crystal	functional	log₁₀ of the hole capture coefficient C_p [cm³/s]	temperature of the DLTS peak [K]	radiative capture coefficient C_n [10⁻¹³ cm³/s]
Hg dopant in Al12Ga24N36	VASP (PBE+U)	-9.69	530	0.329